compound; symmetry; system; functional; theoretical smallest direct gap [eV]; lab value
barium zirconate; I4/mcm, No. 140; ε_[001] = -1.5%, uniaxial; GGA-PBEsol; 3.146; unstrained BaZrO3 (cubic perovskite, Pm-3m): smallest direct gap = 5.3 eV (Γ-Γ)
ordered Ba0.5Sr0.5HfO3; P4/mmm, No. 123; +1.2% [110]/[001] shear strain; SCAN; 4.374; -
Cd2HgZnS4; P3m1; -0.8% biaxial strain in the (0001) plane; HSE06@PBE; 1.567; -
AlBr3; R-3; -; rev-vdW-DF2; 3.784; -